Calculated properties

formula, symmetry, case, method, remark, work function [eV], lab value
Si2V, -, "(0001)-cut slab, approximately 11 Å thick, with Nb on the outermost V sites", PBE, doubtful, 3.76, -
B20 FeSi(0 0 1), -, 8.8 Å thick, LAK, doubtful, 4.58, -
cubic AuGaLi2(1 1 0), No. 216, 8.7 Å thick, r2SCAN+D3(BJ), -, 3.93, -
tetragonal Co2Fe2NiPt(1 1 0), No. 123, 4.1 Å thick, PBEsol, -, 4.82, -
L11 PdPt(11-20), -, 9.6 Å thick, PBEsol, -, 5.12, -
monoclinic NbTa2Te6(0 1 0), No. 12, 7.2 Å thick, PBEsol, -, 4.95, -
fcc La(0 0 1), No. 225, 12.8 Å thick, r²SCAN, -, 2.73, "La (α, hexagonal, P63/mmc): work function = 3.5 eV"
ClY, -, freestanding sheet, HSE06, -, 4.62, -
delafossite AgCrO2(10-10), No. 166, 5.2 Å thick, PBE, not the ground state, 4.46, -
VWSi4, C2/m, "(100) surface, 15.7 Å film", PBE, -, 4.30, -
monoclinic Cu2Zn(1 0 0), No. 12, 11.8 Å thick, LDA, -, 4.56, -
tetragonal CuPt(1 1 0), No. 123, 5.9 Å thick, PBE, -, 5.23, -
tetragonal CrMo2(1 1 0), No. 139, 6.5 Å thick, PBEsol, doubtful, 4.47, -
hexagonal MnO2Zn(11-20), No. 187, 3.6 Å thick, PBEsol, not the ground state, 3.51, -
diamond cubic Sn(1 1 1), -, 15.1 Å thick hydrogen-passivated film, PBEsol, -, 4.51, -
orthorhombic N3NbTa2(0 1 0), No. 38, 5.9 Å thick, r²SCAN, -, 4.37, -